MACE-MPA-0 (machine-learned potential) predicts that a Ba2PdPt(100) slab (space group P21/m, #11) (t_film = 17.1 Å) has a surface formation energy of 0.48 J/m^2.
r²SCAN predicts that Ga substituting for Pd in L12 Pd3Sn (space group Pm-3m) (1 in 24) has a substitution energy E_sub of 0.25 eV.
GGA-PBEsol predicts that LaO8ScTa2 (space group P2, #3) has a formation energy of -3.26 eV atom⁻¹.
HSE gives a N3Sr2Ta(001) slab (space group C2/c, #15) (t_film = 12.5 Å) a calculated band gap Eg of 2.73 eV.
r²SCAN gives a neutral Sc interstitial in BaScCuTe3 (space group Cmcm) (36-atom cell) (remark: doubtful: the moment doesn't fit the electron count, so bands are partly filled on this k-mesh) a total spin moment per cell of 1.558 μB and a maximum site-projected spin moment of 0.549 μB.
LDA gives Pd4W (space group I4/m, #87) an average DOS within approximately ±0.2 eV of the Fermi level of 0.761 states/eV per atom.
optPBE-vdW gives substitutional phosphorus on the sulfur site (next to 1 Cu and 3 Ti) in CoCu2S8Ti3 (space group R-3m, #166) (1 out of 16) an average DOS within approximately ±0.4 eV of the Fermi level of 0.453 states/eV per atom, a spin polarization near the Fermi level of 5.65 %, a total spin moment per cell of 0.440 μB and a maximum site-projected spin moment of 0.175 μB.
MS1 gives AgCa2In (space group Pmma, #51) a calculated band gap Eg of 0.00 eV.
r²SCAN predicts that the neutral cesium vacancy (next to 1 P) in AsCs2PSr2 (space group P4mm, #99) (supercell size: 24 atoms, reference: pure elements) has a ΔEf of 2.06 eV.
LDA gives the neutral iridium vacancy (site 2 of 3) in Al6Ir3Rh (space group P3m1, #156) (simulation box of 30 atoms) an average DOS within approximately ±0.4 eV of the Fermi level of 0.446 states/eV per atom.
optB86b-vdW predicts that a neutral native silver interstitial in Ag6SrZn6 (space group C2/m, #12) (supercell size: 26 atoms, reference: pure elements) (remark: doubtful: it includes the strain energy of another functional's geometry) has a ΔEf of 1.77 eV.
r²SCAN predicts that Fe3Si (space group P63/mmc, #194) has an average DOS within approximately ±0.4 eV of the Fermi level of 0.582 states/eV per atom, a spin polarization near the Fermi level of -28.36 % and a maximum site-projected spin moment of 2.481 μB. Experiment gives Fe3Si (D03, Fm-3m) an ordered moment of 2.3 μB (for Fe, B site, approximate, neutron diffraction).
GGA-PBEsol predicts that SrCaAuN (space group Cmcm) has a polycrystalline shear modulus in the Voigt-Reuss-Hill approximation of 33.17 GPa, a polycrystalline Young's modulus (Hill) of 83.71 GPa, a Poisson's ratio (Hill) of 0.262, a polycrystalline longitudinal sound velocity of 3.916 km/s, a polycrystalline transverse sound velocity of 2.225 km/s and a Debye temperature ΘD from the average sound velocity of 267.0 K.
rVV10 predicts that an ultrathin sheet of alpha-I2Zr (space group P21/m, #11) (number of layers: 1) has a cleaving energy of 0.33 J/m^2.
LDA gives a neutral native manganese interstitial in AsI6MnTl (space group P312, #149) (supercell size: 27 atoms, reference: pure elements) (remark: doubtful: it includes the strain energy of another functional's geometry) a ΔEf of 1.14 eV.
vdW-DF gives Ti4Ru (space group R-3m) an average DOS within approximately ±0.2 eV of the Fermi level of 1.063 states/eV per atom.
HSEsol+SOC gives CuNbSn (space group Pnma, #62) an average DOS within approximately ±0.4 eV of the Fermi level of 0.195 states/eV per atom.
HSE predicts that substitutional iron on the palladium site in CoLaP2Pd (space group Cmme, #67) (1 out of 6) has an average DOS within approximately ±0.4 eV of the Fermi level of 0.282 states/eV per atom, a spin polarization near the Fermi level of -2.10 %, a total spin moment per cell of 3.253 μB and a maximum site-projected spin moment of 3.163 μB.
GGA-PBEsol predicts that CoNbRu5Ta3 (space group Cm, #8) has a calculated band gap Eg of 0.00 eV.
SevenNet-l3i5 (machine-learned potential) gives AgOPS3Zn (space group P1, #1) a formation energy of -0.68 eV atom⁻¹.
SG4 predicts that an AgAl5Co4(110) slab (space group P4/mmm, #123) (t_film = 8.0 Å) (remark: doubtful: it includes the strain energy of another functional's geometry) has a surface formation energy of 2.19 J/m^2.
r²SCAN gives the neutral strontium vacancy in FeMnO6Sr2 (space group P4/mmm, #123) (simulation box of 40 atoms) an average outward displacement of the defect's nearest neighbors of 0.073 Å and a maximum host-atom displacement Δr_max of 0.128 Å.
rMS-RPBEl gives a neutral C interstitial in Zr4FeGa (space group P4/mcc) (24-atom cell) an average DOS within approximately ±0.4 eV of the Fermi level of 1.077 states/eV per atom.
GGA-PBEsol gives a neutral Si vacancy in SrPd2GaSi (space group P4/nmm) (40-atom cell, from the pure elements) a ΔEf of 1.87 eV.
PBEsol+DMFT gives Ti2Pt2AlSb (space group I-42d) a largest long-lived d-shell local moment in the paramagnetic state of 0.000 μB and a largest instantaneous d-electron local moment of 1.591 μB.
vdW-DF-cx predicts that the neutral selenium vacancy (site 2 of 3) in CdS3Se3Zn5 (space group Cm, #8) (supercell size: 36 atoms, reference: pure elements) (remark: doubtful: it includes the strain energy of another functional's geometry) has a ΔEf of 3.64 eV.
r²SCAN gives an AuB2Zr2(110) slab (space group Cmmm, #65) (t_film = 12.2 Å) an average DOS within approximately ±0.2 eV of the Fermi level of 0.436 states/eV per atom.
HSE06+D3 gives a sheet of AlCl3 (space group R-3) (1 layer) (remark: doubtful) a conduction-band effective mass of 1.37 m_0.
r²SCAN+D3(BJ) gives AuC2SiTa4 (space group P-6m2, #187) a V/N of 14.1 Å^3/atom.
r²SCAN+rVV10 gives Mo3Se6TaTe2 (space group Cm, #8) a lattice parameter a of 27.26 Å, a b of 3.402 Å and a lattice parameter c of 5.893 Å.
GGA-PBEsol predicts that a neutral oxygen interstitial in CSb3Zr5 (space group P63/mcm, #193) (simulation box of 36 atoms) has an average DOS within approximately ±0.4 eV of the Fermi level of 0.500 states/eV per atom.
LDA gives an ultrathin sheet of Br2NbO (space group C2, #5) (2L) a calculated band gap Eg of 0.83 eV.